Calculated properties

r2SCAN molecular dynamics run on MoS2, recoiling Mo atom, 2H polytype, bonded to 6 S, 150-atom cell at 0 K, at r2SCAN+rVV10's lattice, kicked about 3° off the line of one of its bonds, away from that neighbour, 42° from pointing at a bonded neighbour, 47° from the c axis, on a line that passes 1.3 Å from the S atom 3.8 Å ahead, one trajectory after a recoil of 27.1 eV finished: number of surviving Mo vacancies = 1, number of surviving S vacancies = 0.00, residual misplaced atom count (interstitial, shifted or anti-site) = 1, number of atoms that replaced another atom of the same element = 0.00, final PKA displacement = 3.0 angstrom